DFT results

Calculations on aqueous [Co(C2H8N2)(OH)(H2O)3]²⁺ (octahedral, singlet, ligand bound by 2 amine N; ligand, in any protonation state: ethylenediamine) with ωB97M-V/SMD//B3LYP-D4 with no outer waters yield a partial charge on Co from IAO population analysis of 1.38 e, an intrinsic atomic orbital charge on the ethylenediamine ligand of 0.68 e, a mean IAO partial charge on the H₂O ligands of 0.17 e, an IAO partial charge of the OH ligand of -0.56 e and a highest IAO charge on any H atom of 0.446 e.

Calculations on aqueous [Co(C3H2O4)(OH)(H2O)3] (octahedral, singlet, ligand bound by 2 carboxyl O; ligand, in any protonation state: malonate) with ωB97M-V/SMD//B3LYP-D4 with no outer waters yield a partial charge on Co from IAO population analysis of 1.46 e, an intrinsic-atomic-orbital partial charge of the malonate ligand of -1.38 e, a mean IAO partial charge on the H₂O ligands of 0.16 e, an IAO partial charge of the OH ligand of -0.56 e and a highest IAO charge on any H atom of 0.444 e.

With ωB97M-V/SMD//B3LYP-D4 with no outer waters, we obtain for [Co(NO3)3(H2O)3]⁻(aq) (octahedral, quartet, ligand bound by 3 O; ligand, in any protonation state: nitrate) a partial charge on Co from IAO population analysis of 1.42 e, an average IAO charge per NO3 ligand of -0.84 e, a mean IAO partial charge on the H₂O ligands of 0.04 e, a highest IAO charge on any H atom of 0.432 e and an electron spin population at the cobalt centre of 2.79.